compound & case & method & result \\
\hline
the transition state of the gas-phase ligand exchange Ta((CH3)3CN)(N(CH3)2)3 + SiH2Cl2 → TaH((CH3)3CN)(N(CH3)2)2 + SiHCl2N(CH3)2 & singlet path & ωB97X-D3(BJ) & Ta-N distance (breaking bond) 2.10 Å; Ta-N Mayer bond order (breaking bond) 0.71; Si-H distance (breaking bond) 1.48 Å; Si-H Mayer bond order (breaking bond) 0.86; Ta-H distance (forming bond) 2.62 Å; Ta-H Mayer bond order (forming bond) 0.07 \\
first-order saddle point of the gas-phase silylation reaction Ta(N(CH3)2)5 + SiH2Cl2 -> Ta(N(CH3)2)4(SiHCl2) + HN(CH3)2 & reaction step 1 of 2 on the singlet potential energy surface & ωB97X-D3(BJ) & Ta-N distance (bond that the reaction breaks) 2.22 Å; Ta-N Mayer bond order (bond that the reaction breaks) 0.57; H-Si distance (bond that the reaction breaks) 1.82 Å; H-Si Mayer bond order (bond that the reaction breaks) 0.76; Ta-Si distance (bond that the reaction forms) 4.33 Å; Ta-Si Mayer bond order (bond that the reaction forms) 0.00 \\